Computed values

When C9H8Cl3NO2 in P-1 is calculated with r²SCAN+rVV10, the average QTAIM charge of C is 0.33 e, the average QTAIM charge of H is 0.19 e, the average QTAIM charge of O is -1.25 e, the average QTAIM charge of N is -1.26 e and the average QTAIM charge of Cl is -0.23 e.
We ran r²SCAN+rVV10 on the potassium lead magnesium chloride K2PbMgCl6 in P2_1/c and found that its average QTAIM charge of K is 0.87 e, its average QTAIM charge of Pb is 1.33 e, its average QTAIM charge of Mg is 1.74 e and its average QTAIM charge of Cl is -0.80 e.
When the Cu-Zn-Ga compound Cu7Zn4Ga in P-1 is calculated with r2SCAN meta-GGA, the average QTAIM charge of Cu is -0.12 e, the average QTAIM charge of Zn is 0.16 e and the average QTAIM charge of Ga is 0.19 e.
When the Co-Ir compound Co5Ir in Amm2 is calculated with r2SCAN meta-GGA, the average QTAIM charge of Co is 0.13 e and the average QTAIM charge of Ir is -0.65 e.
We ran r2SCAN meta-GGA on Au2Zn in I4/mmm and found that its average QTAIM charge of Au is -0.33 e and its average QTAIM charge of Zn is 0.66 e.
We ran r2SCAN meta-GGA on the hafnium vanadium germanide HfVGe in P4/nmm and found that its average QTAIM charge of Hf is 1.30 e, its average QTAIM charge of V is 0.55 e and its average QTAIM charge of Ge is -1.85 e.
We ran r²SCAN+rVV10 on C14H24N6Rb2 in P-1 and found that its average QTAIM charge of Rb is 0.84 e, its average QTAIM charge of C is 0.17 e, its average QTAIM charge of N is -1.19 e and its average QTAIM charge of H is 0.13 e.
When MnNdAsO in P4/nmm is calculated with r2SCAN meta-GGA, the average QTAIM charge of Nd is 2.08 e, the average QTAIM charge of Mn is 0.75 e, the average QTAIM charge of As is -1.44 e and the average QTAIM charge of O is -1.39 e.
When MgCo4B4 in Cmme is calculated with r2SCAN meta-GGA, the average QTAIM charge of Mg is 1.67 e, the average QTAIM charge of Co is -0.02 e and the average QTAIM charge of B is -0.40 e.
When Sr2Pt2Ga in C2/c is calculated with r2SCAN meta-GGA, the average QTAIM charge of Sr is 1.34 e, the average QTAIM charge of Pt is -1.34 e and the average QTAIM charge of Ga is -0.01 e.
We ran r²SCAN+U on Zr15VO32 in P1 and found that its average QTAIM charge of Zr is 2.68 e, its average QTAIM charge of V is 2.22 e and its average QTAIM charge of O is -1.33 e.
When the Mg-Ga-Sn compound Mg6Ga5Sn in Cmmm is calculated with r2SCAN meta-GGA, the average QTAIM charge of Mg is 1.51 e, the average QTAIM charge of Ga is -1.48 e and the average QTAIM charge of Sn is -1.69 e.
When UGeCl6 in R-3 is calculated with r²SCAN+U, the average QTAIM charge of U is 2.44 e, the average QTAIM charge of Ge is 1.24 e and the average QTAIM charge of Cl is -0.61 e.
When the Ca-Ag-Al-Sn compound Ca3AgAl3Sn2 in P-62m is calculated with r2SCAN meta-GGA, the average QTAIM charge of Ca is 1.34 e, the average QTAIM charge of Ag is -1.58 e, the average QTAIM charge of Al is 0.39 e and the average QTAIM charge of Sn is -1.81 e.
When Ba2UBe2P4 in C2/m is calculated with r2SCAN meta-GGA, the average QTAIM charge of Ba is 1.32 e, the average QTAIM charge of U is 1.78 e, the average QTAIM charge of Be is 1.58 e and the average QTAIM charge of P is -1.89 e.
When Ca6As3P in P2_1/c is calculated with r²SCAN+rVV10, the average QTAIM charge of Ca is 1.41 e, the average QTAIM charge of As is -2.11 e and the average QTAIM charge of P is -2.14 e.
When HfAlB4 in Immm is calculated with r2SCAN meta-GGA, the average QTAIM charge of Hf is 1.66 e, the average QTAIM charge of Al is 2.13 e and the average QTAIM charge of B is -0.95 e.
When PbCdO3 in Pnma is calculated with r2SCAN meta-GGA, the average QTAIM charge of Pb is 2.14 e, the average QTAIM charge of Cd is 1.32 e and the average QTAIM charge of O is -1.15 e.
We ran r2SCAN meta-GGA on ZnTiS3O12 in R3c and found that its average QTAIM charge of Zn is 1.54 e, its average QTAIM charge of Ti is 2.45 e, its average QTAIM charge of S is 4.14 e and its average QTAIM charge of O is -1.37 e.
When beta-iron tetraphosphide is calculated with r2SCAN meta-GGA, the average QTAIM charge of Fe is 0.37 e and the average QTAIM charge of P is -0.09 e.
When the La-Cu-Al compound LaCu2Al2 in I4/mmm is calculated with r2SCAN meta-GGA, the average QTAIM charge of La is 1.51 e, the average QTAIM charge of Cu is -1.70 e and the average QTAIM charge of Al is 0.94 e.
When KHg(CN)2Cl·H2O in Pnma is calculated with r²SCAN+rVV10, the average QTAIM charge of K is 0.89 e, the average QTAIM charge of Hg is 0.87 e, the average QTAIM charge of C is 0.89 e, the average QTAIM charge of O is -1.22 e, the average QTAIM charge of N is -1.41 e and the average QTAIM charge of H is 0.59 e.
We ran r2SCAN meta-GGA on AuP2 in C2/c and found that its average QTAIM charge of Au is -0.05 e and its average QTAIM charge of P is 0.03 e.
We ran r2SCAN meta-GGA on the scandium cobalt silicide Sc2CoSi2 in C2/m and found that its average QTAIM charge of Sc is 1.52 e, its average QTAIM charge of Co is -0.84 e and its average QTAIM charge of Si is -1.10 e.
We ran r2SCAN meta-GGA on the La-Ni-Rh-Zn compound LaNiRhZn in R3m and found that its average QTAIM charge of La is 1.45 e, its average QTAIM charge of Ni is -0.45 e, its average QTAIM charge of Rh is -1.00 e and its average QTAIM charge of Zn is 0.01 e.
When stannite copper manganese tin sulfide in I-42m is calculated with r2SCAN meta-GGA, the average QTAIM charge of Cu is 0.54 e, the average QTAIM charge of Mn is 1.20 e, the average QTAIM charge of Sn is 1.52 e and the average QTAIM charge of S is -0.95 e.
We ran r2SCAN meta-GGA on the Ta-Mo-Rh compound Ta4Mo3Rh in Pmmm and found that its average QTAIM charge of Ta is 0.77 e, its average QTAIM charge of Mo is -0.56 e and its average QTAIM charge of Rh is -1.37 e.
We ran r2SCAN meta-GGA on Yb4AmO(BO3)3 in Cm and found that its average QTAIM charge of Yb is 1.76 e, its average QTAIM charge of Am is 1.66 e, its average QTAIM charge of B is 2.39 e and its average QTAIM charge of O is -1.59 e.
When the calcium aluminum antimonide Ca11AlSb9 in Iba2 is calculated with r²SCAN+rVV10, the average QTAIM charge of Ca is 1.39 e, the average QTAIM charge of Al is 1.43 e and the average QTAIM charge of Sb is -1.86 e.
When the potassium neptunium chloride KNp2Cl8 in P-1 is calculated with r²SCAN+U, the average QTAIM charge of K is 0.89 e, the average QTAIM charge of Np is 2.29 e and the average QTAIM charge of Cl is -0.68 e.
When the silver titanium telluride Ag3TiTe4 in P-43m is calculated with r²SCAN+rVV10, the average QTAIM charge of Ag is 0.05 e, the average QTAIM charge of Ti is 1.47 e and the average QTAIM charge of Te is -0.40 e.
We ran r²SCAN+rVV10 on the lithium gold iodide LiAuI6 in P-1 and found that its average QTAIM charge of Li is 0.91 e, its average QTAIM charge of Au is 0.13 e and its average QTAIM charge of I is -0.17 e.